Calculated properties

formula; space group; experiment; theory; remark; formation energy per atom [eV per atom]
cubic Li2AgPb; F-43m, cubic; -; GGA-PBEsol; -; -0.3
trigonal GaAl5P3As3; P3m1, trigonal; -; PET-OMAD-S (machine-learned potential); -; -0.5
monoclinic ordered Hf0.5Zr0.5Si; P2_1/m, monoclinic; -; WC; doubtful: it includes the strain energy of another functional's geometry; -0.9
Pb2LaPO6; Fm-3m; -; RPBE; -; -1.7
tetragonal IrO2; P4_2/mnm, tetragonal; formation enthalpy = -58 kcal/mol (298 K); GGA-PBEsol; -; -0.9
trigonal In5GaP5Sb; P3m1, trigonal; -; rSCAN; -; -0.3
ZrSnS4; C2/m; -; rev-vdW-DF2; -; -1.0
hexagonal TaNb5N6; P-6, hexagonal; -; MACE-MPA-0 (machine-learned potential); -; -1.0